Relaxed structures from a DFT study of CHCCHCHCO adsorbed on Pt(111)

They can include metastable forms and reference structures, such as a clean host or a free molecule. Learned potentials proposed many of the starting structures, and made any amorphous part.

A slab (C5H3OPt76), relaxed in rev-vdW-DF2 with the first 38 atoms held:
85
Lattice="12.1874 0 0 -6.0937 10.5546 0 0 0 25" pbc="T T F"
Pt 0 0 6
Pt 4.811 0.555 6
Pt 9.622 1.111 6
Pt 2.245 1.667 6
Pt 7.056 2.222 6
Pt -0.321 2.777 6
Pt 4.49 3.333 6
Pt 9.301 3.889 6
Pt 1.924 4.444 6
Pt 6.735 5 6
Pt -0.641 5.555 6
Pt 4.169 6.111 6
Pt -3.207 6.666 6
Pt 1.604 7.222 6
Pt 6.414 7.777 6
Pt -0.962 8.333 6
Pt 3.849 8.888 6
Pt -3.528 9.444 6
Pt 1.283 9.999 6
Pt 3.207 0.37 8.283
Pt 8.018 0.926 8.283
Pt 0.641 1.481 8.283
Pt 5.452 2.037 8.283
Pt 10.263 2.592 8.283
Pt 2.886 3.148 8.283
Pt 7.697 3.703 8.283
Pt 0.321 4.259 8.283
Pt 5.132 4.814 8.283
Pt -2.245 5.37 8.283
Pt 2.566 5.925 8.283
Pt 7.377 6.481 8.283
Pt 0 7.036 8.283
Pt 4.811 7.592 8.283
Pt -2.566 8.147 8.283
Pt 2.245 8.703 8.283
Pt -5.132 9.258 8.283
Pt -0.321 9.814 8.283
Pt 4.49 10.369 8.283
Pt 6.386 0.746 10.524
Pt 11.207 1.286 10.519
Pt 3.834 1.848 10.535
Pt 1.263 2.946 10.53
Pt 3.518 4.623 10.537
Pt 0.943 5.728 10.523
Pt 3.196 7.398 10.528
Pt 0.617 8.514 10.52
Pt 2.87 10.185 10.526
Pt 1.595 0.152 10.57
Pt 8.646 2.427 10.566
Pt 6.092 3.558 10.611
Pt -1.322 4.065 10.566
Pt 8.325 5.182 10.595
Pt 5.788 6.278 10.606
Pt -1.626 6.838 10.556
Pt -4.174 7.947 10.561
Pt 5.44 9.036 10.556
Pt -1.969 9.621 10.582
Pt 12.112 0.077 12.815
Pt 4.767 0.535 12.848
Pt 9.579 1.091 12.833
Pt 2.202 1.661 12.835
Pt 7.013 2.129 12.821
Pt -0.341 2.777 12.83
Pt 4.397 3.278 12.846
Pt 1.894 4.436 12.826
Pt -0.601 5.539 12.832
Pt 4.094 6.11 12.818
Pt 1.583 7.216 12.826
Pt -0.921 8.338 12.836
Pt 3.771 8.9 12.835
Pt 1.251 9.985 12.822
Pt -3.09 6.662 12.856
Pt 6.311 7.887 12.877
Pt 9.306 3.863 12.988
Pt 6.618 4.859 13.036
Pt -3.522 9.435 13.015
C 7.79 7.029 14.32
C -4.548 8.433 14.452
C 8.871 4.137 14.907
C 7.031 5.952 14.939
C 7.436 4.585 15.015
H -4.906 8.955 15.346
H 6.133 6.235 15.501
H 6.832 3.921 15.641
O 9.596 3.921 15.839

A slab (C5H3OPt76), relaxed in rev-vdW-DF2 with the first 38 atoms held:
85
Lattice="12.1874 0 0 -6.0937 10.5546 0 0 0 25" pbc="T T F"
Pt 0 0 6
Pt 4.811 0.555 6
Pt 9.622 1.111 6
Pt 2.245 1.667 6
Pt 7.056 2.222 6
Pt -0.321 2.777 6
Pt 4.49 3.333 6
Pt 9.301 3.889 6
Pt 1.924 4.444 6
Pt 6.735 5 6
Pt -0.641 5.555 6
Pt 4.169 6.111 6
Pt -3.207 6.666 6
Pt 1.604 7.222 6
Pt 6.414 7.777 6
Pt -0.962 8.333 6
Pt 3.849 8.888 6
Pt -3.528 9.444 6
Pt 1.283 9.999 6
Pt 3.207 0.37 8.283
Pt 8.018 0.926 8.283
Pt 0.641 1.481 8.283
Pt 5.452 2.037 8.283
Pt 10.263 2.592 8.283
Pt 2.886 3.148 8.283
Pt 7.697 3.703 8.283
Pt 0.321 4.259 8.283
Pt 5.132 4.814 8.283
Pt -2.245 5.37 8.283
Pt 2.566 5.925 8.283
Pt 7.377 6.481 8.283
Pt 0 7.036 8.283
Pt 4.811 7.592 8.283
Pt -2.566 8.147 8.283
Pt 2.245 8.703 8.283
Pt -5.132 9.258 8.283
Pt -0.321 9.814 8.283
Pt 4.49 10.369 8.283
Pt 6.41 0.726 10.532
Pt 6.113 3.508 10.549
Pt -1.267 4.049 10.524
Pt 3.535 4.626 10.517
Pt 8.357 5.191 10.537
Pt 0.972 5.721 10.531
Pt 5.791 6.3 10.519
Pt -1.593 6.847 10.534
Pt 3.216 7.405 10.531
Pt 0.638 8.504 10.528
Pt 2.898 10.179 10.53
Pt 1.624 0.182 10.576
Pt 11.251 1.272 10.564
Pt 3.859 1.834 10.573
Pt 8.649 2.392 10.58
Pt 1.318 2.929 10.581
Pt -4.13 7.996 10.583
Pt 5.473 9.081 10.552
Pt -1.924 9.646 10.624
Pt 9.669 1.096 12.844
Pt -0.318 2.81 12.838
Pt 4.485 3.406 12.788
Pt 9.341 3.898 12.835
Pt 1.933 4.471 12.842
Pt 6.771 5.003 12.82
Pt -0.616 5.551 12.832
Pt 4.184 6.118 12.823
Pt -3.175 6.644 12.841
Pt 1.622 7.208 12.827
Pt 6.411 7.721 12.807
Pt -0.922 8.306 12.832
Pt 3.862 8.863 12.83
Pt 1.342 9.949 12.796
Pt 12.169 0.014 12.926
Pt 4.895 0.599 12.936
Pt 7.146 2.212 12.881
Pt 2.254 1.718 12.959
Pt -3.473 9.404 13.015
C 2.321 0.416 14.534
C -4.912 10.142 14.468
C 5.321 1.208 14.755
O 6.401 1.825 14.944
H -5.269 9.523 15.3
C 3.11 0.611 15.737
C 4.414 0.967 15.861
H 2.544 0.48 16.667
H 4.838 1.134 16.855

A slab (C5H3OPt76), relaxed in rev-vdW-DF2 with the first 38 atoms held:
85
Lattice="12.1874 0 0 -6.0937 10.5546 0 0 0 25" pbc="T T F"
Pt 0 0 6
Pt 4.811 0.555 6
Pt 9.622 1.111 6
Pt 2.245 1.667 6
Pt 7.056 2.222 6
Pt -0.321 2.777 6
Pt 4.49 3.333 6
Pt 9.301 3.889 6
Pt 1.924 4.444 6
Pt 6.735 5 6
Pt -0.641 5.555 6
Pt 4.169 6.111 6
Pt -3.207 6.666 6
Pt 1.604 7.222 6
Pt 6.414 7.777 6
Pt -0.962 8.333 6
Pt 3.849 8.888 6
Pt -3.528 9.444 6
Pt 1.283 9.999 6
Pt 3.207 0.37 8.283
Pt 8.018 0.926 8.283
Pt 0.641 1.481 8.283
Pt 5.452 2.037 8.283
Pt 10.263 2.592 8.283
Pt 2.886 3.148 8.283
Pt 7.697 3.703 8.283
Pt 0.321 4.259 8.283
Pt 5.132 4.814 8.283
Pt -2.245 5.37 8.283
Pt 2.566 5.925 8.283
Pt 7.377 6.481 8.283
Pt 0 7.036 8.283
Pt 4.811 7.592 8.283
Pt -2.566 8.147 8.283
Pt 2.245 8.703 8.283
Pt -5.132 9.258 8.283
Pt -0.321 9.814 8.283
Pt 4.49 10.369 8.283
Pt 1.613 0.17 10.527
Pt 6.404 0.748 10.519
Pt 11.225 1.306 10.53
Pt 3.836 1.844 10.532
Pt 1.269 2.966 10.537
Pt 6.079 3.525 10.525
Pt 3.505 4.638 10.53
Pt 5.758 6.303 10.526
Pt 5.455 9.069 10.519
Pt 2.885 10.199 10.528
Pt 8.67 2.441 10.56
Pt -1.289 4.101 10.614
Pt 8.345 5.18 10.562
Pt 0.93 5.751 10.588
Pt -1.607 6.859 10.584
Pt 3.171 7.409 10.557
Pt -4.152 7.931 10.584
Pt 0.628 8.512 10.571
Pt -1.904 9.591 10.616
Pt 12.172 0.012 12.825
Pt 4.775 0.631 12.839
Pt 9.618 1.128 12.832
Pt 2.226 1.679 12.839
Pt 7.005 2.241 12.813
Pt -0.323 2.735 12.845
Pt 4.455 3.363 12.825
Pt 1.924 4.428 12.826
Pt 6.66 5.015 12.807
Pt 4.168 6.127 12.832
Pt 6.384 7.809 12.837
Pt 3.882 8.932 12.823
Pt 1.296 10.091 12.793
Pt -0.692 5.463 12.921
Pt -3.302 6.673 12.93
Pt 1.725 7.294 12.91
Pt -3.591 9.499 12.851
Pt 9.208 3.834 13.014
Pt -1.05 8.457 13.005
C -0.594 7.019 14.408
C 0.569 7.759 14.455
C -2.843 5.958 14.848
C 8.877 4.522 14.882
C -1.345 5.955 14.943
H 0.881 8.39 15.292
H -3.356 6.596 15.588
H -0.873 5.303 15.689
O 8.418 3.897 15.795
